Si vacancy near the SiO2/4H-SiC interface, with SiO2 on both polar faces, interface 1 (SiO2 on the silicon face, (0001), of 4H-SiC), 3.2 Å into the 4H-SiC by r2SCAN (remark: one site in one model; a metastable level in HSE06; the defect moves or rebonds away from this site; the same calculation in HSE06 missed its lab check) => Et − Ev (+1/0), 4H-SiC 1.60 eV, Et − Ev (0/-1), 4H-SiC 0.83 eV